Calculated properties

Pb2TeSe (P4/mmm) / LDA (remark: doubtful: it includes the strain energy of another functional's geometry) / mixing enthalpy with respect to Fm-3m PbSe and Fm-3m PbTe: 34.36 meV per atom